1. Cd3PdY10 in P6_3/mmc, No. 194: r2SCAN nearest-neighbour bond length d(Y–Pd) 2.82 Å, nearest-neighbour bond length d(Y–Cd) 3.13 Å
2. CuNi4La in P-6m2, No. 187: r2SCAN electronic DOS at the Fermi energy 0.74 per eV per atom
3. RuNi3Ti8 in P4/mmm, No. 123: r2SCAN interband ε2 at 3 eV 18, interband ε2 at 5 eV 9.5
4. Ru5V2As in Pbam, No. 55: r2SCAN V 3d electron count per atom (filled states) 3.7, centroid of the occupied V 3d PDOS (EF = 0) -2.62 eV, Ru 4d electron count per atom (filled states) 7.3, centroid of the occupied Ru 4d PDOS (EF = 0) -3.03 eV, As 4s electron count per atom (filled states) 1.5, centroid of the occupied As 4s PDOS (EF = 0) -12.98 eV
5. GaZn2AuBa in I4mm, No. 107: r2SCAN electronic DOS at the Fermi energy 0.52 per eV per atom
6. Bi3CmO6 in R3, No. 146: r2SCAN shifted to the HSE06 gap absorption threshold for vertical transitions at α = 1 μm⁻¹ 3.60 eV, calculated absorption onset relative to the band gap 0.28 eV, absorption threshold for vertical transitions at α = 10 μm⁻¹ 3.72 eV, direct absorption coefficient at 589 nm 0.00 per μm, ideal solar conversion efficiency of a 0.5 micron thick PV cell without phonon-assisted absorption 0.9 %
7. AgAsOS in P2_1, No. 4: r2SCAN E_form -0.58 eV atom⁻¹
8. InSc2N in R-3m, No. 166: r2SCAN principal component of the electric field gradient at the scandium site 1.21 ×10²¹ V/m², EFG asymmetry parameter η at the Sc site 0.00, abs(CQ) for Sc 6.41 MHz, highest ν_NQR(Sc) 1.37 MHz, principal component of the electric field gradient at the indium site -28.8 ×10²¹ V/m², EFG asymmetry parameter η at the In site 0.00